[r2SCAN] CsCdHgGaSe4 (C2): density = 5.394 g/cm³, mean distance to the nearest neighbour = 2.584 Å, lattice constant a = 10.51 Å, lattice constant b = 9.197 Å, lattice constant c = 6.765 Å, β of the conventional cell = 128.5 °
[r2SCAN] BaAuGa₂Si (I4mm, tetragonal): density = 7.590 g/cm³, mean distance to the nearest neighbour = 2.765 Å, lattice constant a = 4.526 Å, lattice constant c = 10.72 Å, mean distance from the Ga site to its 4 nearest neighbours = 2.662 Å